decomposition of adsorbed Ir(CH2CHCH2)3 to adsorbed Ir(CH2CHCH2)2 and CH2CHCH2 over the iridium (111) surface with 1.9 preadsorbed CH2CHCH2 per square nanometer, supercell area of 1.61 nm² / rev-vdW-DF2 / TS Ir···C distance (bond cleavage) 2.68 Å / transition-state imaginary-mode wavenumber with immobile slab atoms, sign dropped 58 1/cm / total net Bader charge of the adsorbed species in the TS geometry 0.21 e / zero-point energy correction to the forward activation energy 0.03 eV